TiTaAl2 (Pmmm) by PBEsol => density of states within about 0.2 eV of the Fermi level 0.632 states/eV per atom, mean Fermi velocity 4.118 10⁵ m/s, shear modulus (Hill average) 72.20 GPa, Young's modulus (Hill average) 185.5 GPa, Poisson's ratio (Hill average) 0.284, longitudinal speed of sound in a polycrystal 5.720 km/s